Task: estimate the DFT (r2SCAN) result for N trapped at a vacancy of W in W2C (P-31m) (N coordinated by 5 W and 2 C).
Answer: shortest N-W interatomic distance 2.09 Å, shortest N-C interatomic distance 2.53 Å and N–vacancy distance (vacancy on the nearest ideal W site) 2.08 Å